Simulation summary

With HSE, we obtain for K2CuMn2(SeH)Se3 (Aem2) a theoretical energy band gap of 2.45 eV. Calculations on Cr2GeO5 (P2_1/c, #14) with r2SCAN+U yield a theoretical energy band gap of 2.73 eV. With r2SCAN+rVV10, we obtain for Sr2ZnSiS5 (Pbca, #61) a theoretical energy band gap of 3.45 eV. When Al2SiO5 (Pnnm) is measured, the band gap is 9.2 eV (andalusite, 300 K, normal-incidence specular reflectance). Calculations on andalusite (Al2SiO5) with HSE yield a theoretical energy band gap of 6.83 eV. Calculations on BaTiSnO5 (Pbam, #55) (no spin) with r²SCAN yield a theoretical energy band gap of 3.03 eV. Calculations on RaRuO4 (I4_1/amd, #141) with HSE yield a theoretical energy band gap of 2.29 eV. With r2SCAN+U, we obtain for Cu3ScO6 (Cmmm, #65) a theoretical energy band gap of 0.66 eV. In the lab, ZnSiP2 (chalcopyrite, I-42d) shows a band gap of 2.05 eV (single crystal, 298 K, approximate value). Calculations on ZnSiP2 (P-4m2, #115) with HSE yield a theoretical energy band gap of 1.46 eV. Calculations on Ga3CrTe6 (P21/m) with r2SCAN+rVV10 yield a theoretical energy band gap of 0.24 eV. In the lab, ZrO2 (phase not stated) shows a band gap of 5.8 eV. With r2SCAN+U, we obtain for ZrO2 (Pbcn, #60) a theoretical energy band gap of 4.85 eV. With r²SCAN, we obtain for MnCo2B2 (Cmmm) a theoretical energy band gap of 0.00 eV. With HSE, we obtain for Mg2Si3Te6S2 (C2) a theoretical energy band gap of 2.27 eV.